Computed values

r2SCAN predicts that an O atom (bonded to 3 Ga; 3.54 Å from the defect) at interstitial H (charge -1; as a hydroxyl; nearest metals Ga at 2.4 Å, Zn at 2.4 Å, Ga at 2.7 Å, Ga at 2.8 Å and Ga at 2.8 Å) in amorphous Ga-Zn-O with Ga:Zn = 1:1 (remark: such values missed their lab check; a learned potential made the glass; metals trap two of the electrons, and in HSE06 such forms are almost never as stable as charge +1; includes a lasting rearrangement of the glass) has a NQCC C_Q for ¹⁷O of 4.18 MHz and a quadrupole asymmetry parameter η of 0.41.
r2SCAN molecular dynamics predicts that the recoil ejection of F from the surface of H/Si₀.₅Ge₀.₅(100)-(2×1) (1 H per dimer atom) + HF (1.6 nm⁻²) (kick along the outward normal to the F atom, which has 1 F-Si bond to the surface and lies 0.23 Å below the highest atom, 1.22 nm² cell at 0 K, one trajectory after a recoil of 7.8 eV) has a local moment μ_F (within atomic spheres, t = 6.25 fs) of 0.00 Bohr magnetons, a local moment μ_F (within atomic spheres, t = 13.4 fs) of 0.00 Bohr magnetons, a local moment μ_F (within atomic spheres, t = 20.38 fs) of 0.00 Bohr magnetons, a local moment μ_F (within atomic spheres, t = 30.88 fs) of 0.00 Bohr magnetons, a local moment μ_F (within atomic spheres, t = 42.88 fs) of 0.41 Bohr magnetons and a local moment μ_F (within atomic spheres, t = 56.38 fs) of 0.46 Bohr magnetons.
r2SCAN on r2SCAN+rVV10 geometries predicts that a free-standing (001) film of 6 cation layers cut from polar orthorhombic (Pca21) HfO2 (polar axis c, at -1.5% biaxial strain, bare, faces named by its polarization as cut) (remark: not checked against measurements; the film left that phase as it relaxed, and what it became depends on the search) has a (E_slab − N·E_bulk)/(2A), with E_bulk at the same strain as the slab of 1.533 J m-2, an E_rel (ref. bulk m-phase, P21/c, at zero strain) of 498.6 meV per cation and a vacuum level of the positively polarized surface relative to the negatively polarized surface of 0.00 eV.
r2SCAN+rVV10 predicts that a C atom (in C4H12NSi; bonded to 3 H and N; one of 2 alike) of the adsorbed product of the step O-H* + SiMe2(NMe2)2 → O-SiMe2(NMe2)* + HNMe2 on hydroxylated α-Al₂O₃(0001) surface with 15.3 bridging OH groups per nm² (coverage 0.73 per nm²) (remark: the product may have lower forms) has a minimum C–H bond length of 1.09 Å, a maximum C–H bond length of 1.10 Å, a r(C-N) of 1.46 Å and a vertical position with respect to the top non-H surface atom prior to adsorption of 2.9 Å.
ωB97M-V//ωB97X-D3(BJ) predicts that gaseous CF2CO (remark: not checked against measurements) has an adiabatic ionisation potential (AIP) of 9.30 eV.
r2SCAN+rVV10 predicts that tetragonal ZrO₂ (P42/nmc) whose cation sites are 6.25% Y and 6.25% Sc and whose O sites are 3.12% vacant for charge compensation (stress-free, one quasi-random Zr28Y2Sc2O62 cell) has an average Bader charge of Y of 2.26 e, an average Bader charge of Zr of 2.69 e, an average Bader charge of Sc of 2.13 e and an average Bader charge of O of -1.36 e.
harmonic transition-state theory on r2SCAN+rVV10//rev-vdW-DF2 gives the reaction CH2CHCHCH* → CHCHCHCH* + H* on Mo(110) (remark: the same calculation in rev-vdW-DF2 missed its lab check on barriers) a log10(k1/s⁻¹), forward step, T = 200 °C of 10.8, a log10(k1/s⁻¹), forward step, T = 300 °C of 11.3, a log10(k1/s⁻¹), forward step, T = 400 °C of 11.6 and a lg(k_rev/s⁻¹) at 300 °C, site-normalised, unit coverages of 4.3.
HSE06 on r2SCAN+rVV10 geometries predicts that Al impurity replacing Hf at the 180° DW on (100) in the polar o-phase (Pca2_1) of Hf₀.₅Zr₀.₅O₂ (with the tetragonal pattern kept and the polar layers in register, cations ordered in planes that alternate along c, charge -1, defect at (0, 0, 0) of the non-polar parent's cell, one defect per 51 Å² of wall, wall moving with oxygen staying in its cation tetrahedron) (remark: not checked against measurements; depends on the cell's width) has a domain-wall motion barrier without the defect, for the same wall area of 0.297 eV.
r2SCAN gives an In atom (with a share of the trapped electrons; neighbours O at 2.07, 2.30 and 2.56 Å; H at 2.07 Å; nearest metal In at 2.84 Å; 1.93 Å from the defect) at an O vacancy holding one H (charge -1; as H on metal; the missing O was bonded to 2 In and 1 Zn; nearest metals In at 1.9 Å, In at 2.0 Å, In at 2.6 Å, Ga at 3.2 Å and Ga at 3.3 Å) in a-InGaZnO₄ (cooling rate 270 K/ps) (remark: not checked against measurements; a learned potential made the glass; metals trap two of the electrons, and in HSE06 such forms are almost never as stable as charge +1; includes a lasting rearrangement of the glass; without the cell's charged background, about 0.2 eV higher per unit of positive charge; with the core hole its sign may differ) an In 1s XPS binding energy shift (initial-state approximation) referenced to the mean of all In sites in the defect-free film of 0.38 eV and a defect-induced initial-state shift in the In 1s binding energy of the same atom of 0.09 eV.
r2SCAN+rVV10 predicts that single Ti atom on freestanding graphene with a divacancy reconstructed into three pentagons and three heptagons (where it lands, in a periodic sheet of 70 atoms) has a Φ (atom side) of 3.59 eV.
transition-state theory on optB88-vdW//r2SCAN+rVV10 predicts that the reaction N-H* + Ru(EtCp)2 → N-Ru(EtCp)* + EtCpH (Ru(EtCp)2 = bis(ethylcyclopentadienyl)ruthenium) at a full inhibitor layer of acetic acid (bound by AcOH + NH2* → C2H3O2* + NH3; 4.3 per nm²), less one molecule per cell, on amorphous Si3N4 with 4.3 NH2 and 4.3 NH per nm² (1.16 nm² cell, gas at 10 Pa) (remark: not checked against measurements; its edge-sharing tetrahedra may be unusually reactive; one patch of a glass that a learned potential made; the separated products may be too high; the slab has a lower form; with estimated vibrations) has an Arrhenius-form activation energy for release of the gaseous product from the surface at 250 °C of 1.29 eV and a base-10 logarithm of the product desorption rate constant in s⁻¹ at 250 °C of 5.9.
r2SCAN gives an In substitutional on Zr in monoclinic zirconium oxide (charge -1) an O Bader charge (mean of 2 atoms, 2.1 Å from defect centre) of -1.28 e, an average Bader charge of 2 O atoms 2.2 Å from the defect center (lower-valued of 2 types at that distance) of -1.34 e, an O QTAIM charge (single atom, 2.2 Å from the defect centre, higher-valued of 2 site types there) of -1.29 e, a Bader partial charge q on one oxygen atom lying 2.3 Å from the defect center of -1.34 e, a Bader partial charge q on one oxygen atom lying 2.4 Å from the defect center of -1.34 e and a Bader partial charge q on one zirconium atom lying 3.3 Å from the defect center of 2.65 e.
r2SCAN+rVV10 predicts that m-ZrO₂ (space group P21/c) with substitutional Y at 6.25% and Ge at 3.12% of cation sites plus charge-compensating vacancies at 1.56% of O sites (stress-free, one quasi-random Zr29Y2GeO63 cell) has a volumetric mass density of 5.723 g/cm^3 and an effective polar optical phonon frequency of 343 cm-1.
HSE06 predicts that the Si vacancy neighboring a P substitutional on Si in 4H-silicon carbide (4H polytype, charge -1, spin 1, on the hexagonal site of Si and the quasi-cubic site of Si, about Cs symmetry, nucleus: Si with 4 C at 1.82 to 1.92 Å, 3.68 Å from the atom with the most spin) has a site spin magnetisation (Voronoi-cell integration) of 0.001 electrons, a PAW-sphere s spin population of the atom of -0.002 electrons, a PAW-sphere p spin population of the atom of -0.005 electrons and a d contribution to the site's PAW-sphere spin magnetisation of 0.006 electrons.
TASK on r2SCAN+rVV10 geometries gives MoSe₂ (2H polytype, P63/mmc) containing 3.2×10²⁰ V atoms per cm³ on 2% of its Mo lattice sites (bulk layered crystal, periodic array of neutral dopants, at the undoped r2SCAN+rVV10 lattice, no spin-orbit coupling) (remark: not checked against measurements) a free-hole count per dopant of 1.
r2SCAN+rVV10 gives 2D In₂Se₃ (monolayer, structure type α-In₂Se₃) (at +4% biaxial strain, in a form with sixfold metals and the middle anion centred (AbCaB), on the polar form's lattice) (remark: not checked against measurements) a relative energy with respect to the polar structure of 253.26 meV per 5-atom cell.